Simulation summary

When intermetallic Ti2FeAl3 (space group P63/mmc) is calculated with r²SCAN, the largest sphere-integrated spin magnetic moment is 2.32 μ_B and the energy of the lowest competing magnetic order relative to the lowest altermagnetic order is -28 meV per magnetic atom. When BaSrMnS3 (space group Cmcm) is calculated with r2SCAN+rVV10, the largest sphere-integrated spin magnetic moment is 4.03 μ_B. When PdAsO4 (space group Pnc2) is calculated with r²SCAN, the largest sphere-integrated spin magnetic moment is 0.50 μ_B and the energy of the lowest competing magnetic order relative to the lowest altermagnetic order is -58 meV per magnetic atom. We ran r2SCAN+rVV10 on PuH2P2O6 (space group P-3m1) and found that its largest sphere-integrated spin magnetic moment is 3.54 μ_B. We ran r²SCAN on CaMnN2 (calcium manganese nitride) (space group Pnma) and found that its largest sphere-integrated spin magnetic moment is 1.62 μ_B and its energy of the lowest competing magnetic order relative to the lowest altermagnetic order is -159 meV per magnetic atom. When Gd2MoO6 (space group I41/acd) is calculated with r²SCAN, the largest sphere-integrated spin magnetic moment is 6.85 μ_B and the energy of the lowest competing magnetic order relative to the lowest altermagnetic order is -0.9 meV per magnetic atom. When ScMn3Si2 (scandium manganese silicide) (space group P6/mmm) is calculated with r²SCAN, the largest sphere-integrated spin magnetic moment is 2.92 μ_B. When FeAlO3 (iron aluminum oxide) (space group Pnma) is calculated with r2SCAN+U, the largest sphere-integrated spin magnetic moment is 3.91 μ_B, the average spin splitting in the highest 1 eV of occupied states is 0.039 eV, the average spin splitting in the lowest 1 eV of unoccupied states is 0.016 eV and the energy of the lowest competing magnetic order relative to the lowest altermagnetic order is 5.7 meV per magnetic atom. When FeNiSi2 (iron nickel silicide) (space group Cm) is calculated with r²SCAN, the largest sphere-integrated spin magnetic moment is 0.76 μ_B. When KRuP2O8 (space group P-1) is calculated with r²SCAN, the largest sphere-integrated spin magnetic moment is 1.46 μ_B. We ran r²SCAN on intermetallic Co6ZnGa5 (space group Cmmm) and found that its largest sphere-integrated spin magnetic moment is 0.87 μ_B. We ran r²SCAN on FeCu3 (space group P4/mmm) and found that its largest sphere-integrated spin magnetic moment is 2.95 μ_B. When Na3Li3CoBr8 (space group R-3m) is calculated with r2SCAN+U+rVV10, the largest sphere-integrated spin magnetic moment is 2.69 μ_B. When CrAl3 (space group Pmmn) is calculated with r²SCAN, the largest sphere-integrated spin magnetic moment is 2.80 μ_B and the energy of the lowest competing magnetic order relative to the lowest altermagnetic order is -185 meV per magnetic atom. We ran r²SCAN on Mn3Al9Ge (space group P63/mmc) and found that its largest sphere-integrated spin magnetic moment is 2.27 μ_B and its energy of the lowest competing magnetic order relative to the lowest altermagnetic order is -86 meV per magnetic atom. When Y6AlSe3 (yttrium aluminum selenide) (space group P21/m) is calculated with r2SCAN+rVV10, the largest sphere-integrated spin magnetic moment is 0.22 μ_B. When NaFe4Mo5O20 (sodium iron molybdenum oxide) (space group P-1) is calculated with r2SCAN+U, the largest sphere-integrated spin magnetic moment is 3.98 μ_B. We ran r²SCAN on CaAg(CO3)2 (space group C2/c) and found that its largest sphere-integrated spin magnetic moment is 0.32 μ_B. When Ba3IrO6 (barium iridium oxide) (space group C2/m) is calculated with r²SCAN, the largest sphere-integrated spin magnetic moment is 1.19 μ_B. We ran r²SCAN on Ti3MnB4 (space group Pmmm) and found that its largest sphere-integrated spin magnetic moment is 0.94 μ_B. When Zr6Co16Si7 (zirconium cobalt silicide) (space group Fm-3m) is calculated with r²SCAN, the largest sphere-integrated spin magnetic moment is 1.22 μ_B and the energy of the lowest competing magnetic order relative to the lowest altermagnetic order is -70 meV per magnetic atom. When Ba2LuNpO6 (space group Fm-3m) is calculated with r2SCAN+U, the largest sphere-integrated spin magnetic moment is 1.83 μ_B. We ran r2SCAN+U+rVV10 on MnFeBr6 (space group C2/c) and found that its largest sphere-integrated spin magnetic moment is 4.01 μ_B. We ran r²SCAN on YScIn (space group I4mm) and found that its largest sphere-integrated spin magnetic moment is 0.46 μ_B. We ran r²SCAN on Hf2FeSb (hafnium iron antimonide) (space group P21/m) and found that its largest sphere-integrated spin magnetic moment is 1.87 μ_B. When intermetallic FeNiGaAl (space group F-43m) is calculated with r²SCAN, the largest sphere-integrated spin magnetic moment is 1.86 μ_B. When Ta2CuLaO7Cl (space group P4/mmm) is calculated with r2SCAN+U, the largest sphere-integrated spin magnetic moment is 0.68 μ_B. When Ta2CuLaO7Cl (phase not stated) is measured, the ordered moment is 0.69 μB (for Cu, neutron diffraction). We ran r²SCAN on MnTi4N5 (manganese titanium nitride) (space group I4/m) and found that its largest sphere-integrated spin magnetic moment is 3.54 μ_B. We ran r2SCAN+U+rVV10 on CuTlSbBr6 (space group C2) and found that its largest sphere-integrated spin magnetic moment is 0.46 μ_B. When intermetallic Zr8CoNi2 (space group I4/mmm) is calculated with r²SCAN, the largest sphere-integrated spin magnetic moment is 1.10 μ_B. When Cs4RuO5 (cesium ruthenium oxide) (space group C2) is calculated with r²SCAN, the largest sphere-integrated spin magnetic moment is 0.87 μ_B. When La3MnGaS7 (lanthanum manganese gallium sulfide) (space group P63) is calculated with r²SCAN, the largest sphere-integrated spin magnetic moment is 4.24 μ_B, the average spin splitting in the highest 1 eV of occupied states is 0.015 eV, the average spin splitting in the lowest 1 eV of unoccupied states is 0.007 eV and the energy of the lowest competing magnetic order relative to the lowest altermagnetic order is 0.1 meV per magnetic atom.